Computed values

HSE06 gives brannerite Ti2UO6 a largest local magnetic moment (spin contribution) of 1.634 μ_B.

WC predicts that the (1 0 0) surface plane of tetragonal RhCs4O4 [No. 87] (12.9 Å thin film) (remark: not the ground state) has a largest local magnetic moment (spin contribution) of 1.521 μ_B.

HSE06 predicts that the (1 1 0) surface plane of monoclinic Cr3Ca2O8 [No. 12] (5.1 Å thin film) (remark: doubtful: the cells may be in different spin or electronic states, so their differences needn't come from the stated change) has a largest local magnetic moment (spin contribution) of 2.587 μ_B.

WC predicts that the neutral N vacancy (V(N)) (site 2 of 2) in trigonal Al2NP [No. 156] (32 atoms/cell) has a largest local magnetic moment (spin contribution) of 0.022 μ_B.

r2SCAN predicts that the (11-20) surface plane of hexagonal CoIr [No. 187] (4.0 Å thin film) (remark: doubtful: the run may have ended in a false, metastable or unconverged electronic or spin state) has a largest local magnetic moment (spin contribution) of 2.257 μ_B.

PBEsol predicts that CsMnBiCl6 [P312] has a largest local magnetic moment (spin contribution) of 4.437 μ_B.

BLYP gives a slab cut parallel to the (110) plane of MnSc2Mg2S6 (thickness: approx. 10 Å, indexing: ordered cell) a largest local magnetic moment (spin contribution) of 4.354 μ_B.

r2SCAN gives UMnO4 [Imma] a largest local magnetic moment (spin contribution) of 4.382 μ_B and a 50th-percentile optical transition energy of 2.506 eV.